amorphous HfO2 with 6.7 OH groups/nm², surface Hf atom (bonded to 6 O, and to Cl of the adsorbate; 1.4 Å below the adsorbate-free surface's top heavy atom) beside intact adsorbed NbCl5, coverage 0.84 × 10¹⁴ cm⁻² | r²SCAN ΔSCF on r²SCAN+rVV10 geometries (remark: its lab check passed, but had no case like this; one small patch, and a learned potential made the glass; its calibration, in a metal, may not carry over; a bond of the surface opens; less sure for a transition metal in a compound) | EB(Hf 4f7/2) (adsorbate-free surface E_vac = 0, calibrated to one experimental line): 21.28 eV